DFT results

When InBP2 (P3m1) is calculated with GGA-PBE, the formation energy from the elements is 0.2 eV atom⁻¹. When a (110)-oriented surface of zinc-blende SiC (7.7 Å film, hydrogen-capped) is calculated with WC, the EA is 3.2 eV. We ran GGA-PBE on a (100)-oriented surface of zinc tin oxide ZnSnO3 (C2/m) (19.0 Å film) and found that its average nearest-neighbour interatomic distance is 1.987 angstrom, its height difference between the highest and lowest nuclei in the film is 17.02 angstrom and its shortest interatomic contact is 1.927 angstrom. When SnSiO4 (Cmmm) is calculated with rigid-ion Morse (force field), the atomic volume is 10 A^3/atom. Experimentally, Zr (α (hcp), P63/mmc) has a mean surface energy of 1.9 J/m². When a (10-10)-oriented surface of alpha-Zr (8.3 Å film) is calculated with PET-OMAD-S (machine-learned potential), the surface energy per unit area is 1.7 J/m². When an atomically thin sheet of Hf4PtS8Se2 is calculated with HSE, the VBM depth below vacuum is 6.5 eV. When NiPt5GeSi5 (Pm) is calculated with SevenNet-0 (machine-learned potential), the formation energy from the elements is -0.5 eV atom⁻¹. We ran GGA-PBE on a (100)-oriented surface of tantalum niobium oxide TaNbO5 (Pmn2_1) (9.6 Å film) (remark: doubtful: it includes the strain energy of another functional's geometry) and found that its surface energy per unit area is 0.7 J/m². We ran GGA-PBE on Ni replacing Li (Ni(Li)) in lithium iron cobalt phosphide Li2FeCoP2 (P-4m2) (1 in 8) and found that its unit-cell parameter a is 3.646 angstrom, its lattice constant c is 5.743 angstrom, its mean dopant-site bond length (CN = 9) is 2.677 angstrom and its ΔV/V (per-atom volumes) is -3.031 %. When Al replacing Si (Al(Si)) in β-Si3N4 (16.7% Al) is calculated with GGA-PBEsol, the unit-cell parameter a is 7.731 angstrom, the lattice constant c is 2.934 angstrom, the mean dopant-site bond length (CN = 4) is 1.826 angstrom and the ΔV/V (per-atom volumes) is 3.375 %. Experiment gives GaN (P63mc) a formation enthalpy of -37.7 kcal/mol (N2 equilibrium pressure). We ran GGA-PBE on hexagonal GaN (remark: doubtful: it includes the strain energy of another functional's geometry) and found that its formation energy from the elements is -0.4 eV atom⁻¹. We ran MACE-MPA-0 (machine-learned potential) on Ge2Si2N4SO (Cm) and found that its Hill shear modulus is 75.21 GPa, its Young's modulus E in the Hill approximation is 187.0 GPa, its highest zone-center phonon frequency of the computed cell is 927.5 1/cm, its alloy formation enthalpy from the Cm parent compounds GeSiN2O and GeSiN2S is -39.40 meV/atom, its Poisson's ratio from the Hill-averaged bulk and shear moduli is 0.243 and its polycrystalline longitudinal sound velocity is 7.703 km s⁻¹.